DFT results

free-standing ZrO2 slab (parent phase: polar orthorhombic Pca21, orientation: (100), cation layers: 6), top and bottom surfaces each with 1 adsorbed HCl per 26 Å² cell, polar direction c by r2SCAN on r2SCAN+rVV10 geometries (remark: not checked against measurements) -> surface energy (mean of both faces, relative to the crystal and free HCl at 0 K) 0.57 J/m², E_form from bulk monoclinic P21/c and free molecular HCl at 0 K 203.4 meV per cation, energy of the parent bulk crystal relative to the bulk monoclinic (P21/c) phase 50.0 meV per cation, integral adsorption energy per HCl, starting from the uncovered film (negative for exothermic uptake) -1.497 eV
a free-standing (001) film of 6 cation layers cut from antipolar orthorhombic (Pbca) HfO2, indexed on a 10.0 × 5.2 × 5.0 Å cell, with 2 × (O replaced by 2 F) on each face per 52 Å² cell by LDA on r2SCAN+rVV10 geometries (remark: not checked against measurements) -> surface energy (mean of both faces, relative to the crystal and free HF and H2O at 0 K) 0.43 J/m², total energy referenced to the monoclinic (P21/c) bulk crystal and isolated HF and H2O at T = 0 K 145.4 meV per cation, energy of the parent bulk crystal relative to the bulk monoclinic (P21/c) phase 28.9 meV per cation, formation energy of the F-substituted slab from the clean slab and HF with loss of H2O, per O replaced by 2 F (negative if favourable) -2.571 eV, absolute vacuum-level difference between the two surfaces 0.00 eV
M-phase (P21/c) Hf0.5Zr0.5O2 (001) film with 4 layers of metal ions and vacuum on both sides, alternating Hf/Zr layers, coverage of 2 H2O per 27 Å² surface cell on each side by HSE06 on r2SCAN+rVV10 geometries (remark: the same calculation in r2SCAN+rVV10 missed its lab check) -> surface energy (mean of both faces, relative to the crystal and free H2O at 0 K) 0.02 J/m², integral adsorption energy per H2O, starting from the uncovered film (negative for exothermic uptake) -1.238 eV
I41/amd TiO2 (anatase) as a freestanding (112) slab 6 cation layers thick, 29 Å² surface cell, 3 H2O added to each of the top and bottom faces by PBEsol on r2SCAN+rVV10 geometries (remark: the same calculation in r2SCAN+rVV10 missed its lab check) -> surface energy (mean of both faces, relative to the crystal and free H2O at 0 K) -0.72 J/m², integral adsorption energy per H2O, starting from the uncovered film (negative for exothermic uptake) -0.969 eV